Computed values

## the gas-phase reaction Ni(CO)4 → Ni(CO)3 + CO
a collision-limit estimate on ωB97M-V//PBE0-D3(BJ) results
remark: not checked against measurements; unsure, as CCSD(T) disagrees
maximum possible log10 k∞ at 200 °C, k∞ in s⁻¹: 7.8
maximum possible log10 k∞ at 300 °C, k∞ in s⁻¹: 9.7
maximum possible log10 k∞ at 400 °C, k∞ in s⁻¹: 10.9

## the gas-phase reaction Pb(NEt2)2 → Pb(NEt2) + NEt2
a collision-limit estimate on ωB97M-V//PBE0-D3(BJ) results
remark: not checked against measurements
maximum possible log10 k∞ at 200 °C, k∞ in s⁻¹: 0.3
maximum possible log10 k∞ at 300 °C, k∞ in s⁻¹: 3.8
maximum possible log10 k∞ at 400 °C, k∞ in s⁻¹: 6.2

## the gas-phase reaction [SiMe2]2 → 2 SiMe2
a collision-limit estimate on ωB97M(2)//PBE0-D3(BJ) results
remark: not checked against measurements
maximum possible log10 k∞ at 200 °C, k∞ in s⁻¹: -4.2
maximum possible log10 k∞ at 300 °C, k∞ in s⁻¹: -0.1
maximum possible log10 k∞ at 400 °C, k∞ in s⁻¹: 2.8

## the gas-phase reaction BMeCl2 → BCl2 + Me
a collision-limit estimate on PBE0-D3(BJ) results
remark: not checked against measurements
maximum possible log10 k∞ at 200 °C, k∞ in s⁻¹: -29.4
maximum possible log10 k∞ at 300 °C, k∞ in s⁻¹: -21.1
maximum possible log10 k∞ at 400 °C, k∞ in s⁻¹: -15.2

## gas-phase reaction Zr(NEtMe)(OMe)3 → Zr(NEtMe)(OMe)2 + OMe
a collision-limit estimate on PBE0-D3(BJ) results
remark: not checked against measurements
maximum possible log10 k∞ at 200 °C, k∞ in s⁻¹: -30.0
maximum possible log10 k∞ at 300 °C, k∞ in s⁻¹: -21.3
maximum possible log10 k∞ at 400 °C, k∞ in s⁻¹: -15.2

## gas-phase reaction ReCp(CO)2(thf) → ReCp(CO)2 + THF, thf: tetrahydrofuran
a collision-limit estimate on ωB97M(2)//PBE0-D3(BJ) results
remark: not checked against measurements
maximum possible log10 k∞ at 200 °C, k∞ in s⁻¹: 3.5
maximum possible log10 k∞ at 300 °C, k∞ in s⁻¹: 6.2
maximum possible log10 k∞ at 400 °C, k∞ in s⁻¹: 8.1

## gas-phase reaction Ti(NMe2)3(OtBu) → Ti(NMe2)3 + OtBu
a collision-limit estimate on CCSD(T)//PBE0-D3(BJ) results
remark: not checked against measurements
maximum possible log10 k∞ at 200 °C, k∞ in s⁻¹: -32.9
maximum possible log10 k∞ at 300 °C, k∞ in s⁻¹: -23.8
maximum possible log10 k∞ at 400 °C, k∞ in s⁻¹: -17.3

## the gas-phase reaction GeCl2(NH2Me) → GeCl2 + MeNH2
a collision-limit estimate on r2SCAN-D4//PBE0-D3(BJ) results
remark: not checked against measurements
maximum possible log10 k∞ at 200 °C, k∞ in s⁻¹: 6.0
maximum possible log10 k∞ at 300 °C, k∞ in s⁻¹: 8.1
maximum possible log10 k∞ at 400 °C, k∞ in s⁻¹: 9.5

## the gas-phase reaction GeCl3(StBu) → GeCl3 + StBu
a collision-limit estimate on PBE0-D3(BJ) results
remark: not checked against measurements
maximum possible log10 k∞ at 200 °C, k∞ in s⁻¹: -12.8
maximum possible log10 k∞ at 300 °C, k∞ in s⁻¹: -7.1
maximum possible log10 k∞ at 400 °C, k∞ in s⁻¹: -3.1

## gas-phase reaction Ti(OH)(OMe)3 → Ti(OMe)3 + OH
a collision-limit estimate on PBE0-D3(BJ) results
remark: not checked against measurements
maximum possible log10 k∞ at 200 °C, k∞ in s⁻¹: -27.7
maximum possible log10 k∞ at 300 °C, k∞ in s⁻¹: -19.5
maximum possible log10 k∞ at 400 °C, k∞ in s⁻¹: -13.8

## gas-phase reaction In(CH2Ph)Cl2 → InCl2 + CH2Ph
a collision-limit estimate on ωB97M-V//PBE0-D3(BJ) results
remark: not checked against measurements
maximum possible log10 k∞ at 200 °C, k∞ in s⁻¹: -4.2
maximum possible log10 k∞ at 300 °C, k∞ in s⁻¹: 0.0
maximum possible log10 k∞ at 400 °C, k∞ in s⁻¹: 2.9

## the gas-phase reaction TaCl4(OtBu) → TaCl4 + OtBu
a collision-limit estimate on r2SCAN-D4//PBE0-D3(BJ) results
remark: not checked against measurements
maximum possible log10 k∞ at 200 °C, k∞ in s⁻¹: -24.1
maximum possible log10 k∞ at 300 °C, k∞ in s⁻¹: -16.5
maximum possible log10 k∞ at 400 °C, k∞ in s⁻¹: -11.1